First-principles data

When CdPb2S3 in Immm is calculated with evGW0@r²SCAN, the computed direct band gap is 1.835 eV.

We ran r²SCAN on In3Al2P4N in R3m and found that its D_calc is 4.154 g/cm³, its average distance from each atom to its closest neighbor is 2.319 Å, its a is 3.921 Å, its unit cell dimension c is 48.30 Å and its average N-site bond length (4 nearest neighbors) is 2.203 Å.

When Ca2 Ge1 S4 Sn1 in P2/m, no. 10 is calculated with SevenNet-l3i5 (machine-learned potential), the ΔEf is -1.13 eV atom⁻¹.

When In1 Nb1 Pb1 in Cmcm, no. 63 is calculated with r²SCAN+SOC, the computed bandgap energy is 0.00 eV.

When Al1 Pt1 Y1 in P-62m, no. 189 is calculated with TM (remark: doubtful: the average over energy may be far from the value at the Fermi level itself, and can even change the other way), the electronic DOS in a window of about ±0.2 eV centered on the Fermi energy is 0.613 states/eV per atom.

When Cs4Br2IClF4 in Amm2 is calculated with HSE06, the maximum zone-centre vibrational frequency of the computational cell is 374.6 cm^-1 and the Cs2BrClF2–Cs2BrIF2 mixing energy (I4mm endmembers as reference) is 5.491 meV atom⁻¹.

We ran PET-MAD-S 1.6 (machine-learned potential) on Ag1 Ga1 Pt1 Zn1 in P4mm, no. 99 (remark: without LO-TO splitting) and found that its top zone-centre optical mode is 187 cm^-1.

When Ag2 Ba1 Cd4 Sr1 Zn2 in Amm2, no. 38 is calculated with HISS, the cell volume per atom is 25.6 Å³/atom.

We ran rVV10 on S1 Te1 V1 in P3m1, no. 156 and found that its cell volume per atom is 22.9 Å³/atom.

When Ba2 La2 O5 in C2/m, no. 12 is calculated with r²SCAN, the hole effective mass mh* harmonically averaged over directions is 1.285 m₀, the VRH shear modulus G is 33.14 GPa, the aggregate Young's modulus Y (VRH) is 88.88 GPa, the Poisson's ratio (Hill) is 0.341 and the isotropic aggregate VP is 4.814 km/s.

We ran LDA on ordered Mg0.25Zn0.75O in R3m, no. 160 and found that its ΔEf is -1.91 eV atom⁻¹.

When Rb1 Rh1 Se2 in R-3m, no. 166 is calculated with vdW-DF3-opt2, the ΔEf is -0.72 eV atom⁻¹.

When breithauptite (nickel monoantimonide) is calculated with LDA, the min. optical phonon freq. at Γ (imag. as negative) is 139.3 cm^-1.

We ran GW (G₀W₀@r²SCAN) on Ag2Ga2SeSTe2 in C2 (+0.5% biaxial strain in the (001) plane) and found that its computed bandgap energy is 1.44 eV.

When ordered TiS1.5Se0.5 in P-3m1, no. 164 is calculated with vdW-DF3-opt2, the electronic DOS in a window of about ±0.4 eV centered on the Fermi energy is 0.276 states/eV per atom.

We ran r²SCAN on Li2 S1 Se2 Sn1 in Imm2, no. 44 and found that its ΔEf is -0.97 eV atom⁻¹.

When Ga1 Rh3 in P63/mmc, no. 194 is calculated with HSE06, the cell volume per atom is 13.6 Å³/atom.

When Ag1 Pd1 Sn4 in P4/mmm, no. 123 is calculated with mBEEF, the cell volume per atom is 23.6 Å³/atom.

We ran r²SCAN on Al3 Cu1 Ni1 Pt1 in P4mm, no. 99 and found that its electronic DOS in a window of about ±0.2 eV centered on the Fermi energy is 0.295 states/eV per atom.

We ran HSEsol on Cd1 Mg1 S1 Te1 in P3m1, no. 156 ([0001] axis strained uniaxially by -0.5%) and found that its cell volume per atom is 28.2 Å³/atom.

When ordered Sn0.25Si0.75 in Imm2, no. 44 ([001] axis strained uniaxially by -1.6%) is calculated with GFN1-xTB (tight binding), the cell volume per atom is 24.0 Å³/atom.

We ran BEEF-vdW on Br1 F1 I1 La1 in R3m, no. 160 and found that its cell volume per atom is 31.6 Å³/atom.

We ran PET-MAD-S 1.6 (machine-learned potential) on Zr4PdPt3Ge4 in P-43m and found that its VRH shear modulus G is 50.15 GPa, its aggregate Young's modulus Y (VRH) is 134.6 GPa, its stiffness matrix element C11 is 188.8 GPa, its stiffness matrix element C12 is 118.8 GPa, its stiffness matrix element C44 is 63.85 GPa and its Poisson's ratio (Hill) is 0.342.

When FePt2Ni in P4/mmm (-2.25% uniaxial strain along [001]) is calculated with MACE-MPA-0 (machine-learned potential) (remark: without LO-TO splitting), the top zone-centre optical mode is 216 cm^-1.